First-principles data

Crystal  Symmetry  Method  Computed least direct gap [eV]  Computed band gap with spin-orbit coupling [eV]
C₁₄H₈Cl₄K₂O₅  C2/c  DFT-HSE06  4.82  4.65